Simulation summary

Si2GeSn (P3m1, No. 156), (0001) plane strained biaxially by +1.5% by GFN1-xTB (tight binding) (remark: without LO-TO splitting) => highest phonon wavenumber at q = 0 (without LO–TO splitting) 370 cm-1
TaNbN2 (P-6m2, No. 187), (11-20) plane strained biaxially by +3% by r2SCAN+D3(BJ)-ATM (remark: without LO-TO splitting) => highest phonon wavenumber at q = 0 (without LO–TO splitting) 621 cm-1
Zr3Si3N8 (C2) by PET-OMAD-S+D3(BJ) (machine-learned potential) (remark: without LO-TO splitting) => highest phonon wavenumber at q = 0 (without LO–TO splitting) 932 cm-1
Sc2AlN3 (Immm, No. 71), ε_biax = +3% in the (001) plane, all other strains zero by CHGNet 0.3.0+D3(BJ) (machine-learned potential) (remark: without LO-TO splitting) => highest phonon wavenumber at q = 0 (without LO–TO splitting) 541 cm-1
Fe3Co2 (C2/m, No. 12) by PET-OMat-S (machine-learned potential) (remark: without LO-TO splitting) => highest phonon wavenumber at q = 0 (without LO–TO splitting) 293 cm-1
AuCuSb (P4/nmm, No. 129) by MACE-MPA-0 (machine-learned potential) (remark: doubtful: it relaxed to a cell whose proportions differ from the given one's by over 8%; without LO-TO splitting) => highest phonon wavenumber at q = 0 (without LO–TO splitting) 137 cm-1
PbSi3C2Ge2 (Cm, No. 8) by PET-MAD-S 1.6 (machine-learned potential) (remark: without LO-TO splitting) => highest phonon wavenumber at q = 0 (without LO–TO splitting) 888 cm-1
MgAg2Al (Fm-3m) by vdW-DF-C09 (remark: without LO-TO splitting) => highest phonon wavenumber at q = 0 (without LO–TO splitting) 260 cm-1